DFT results

According to r2SCAN meta-GGA, Sc₂PSe [Pmmn] has a calculated electronic band gap of 0.0 eV. At the DFT (PBEsol) level, the (100) surface of Pb2HfRuO6 [I4/m] (11.3 Å film) shows a calculated electronic band gap of 0.0 eV.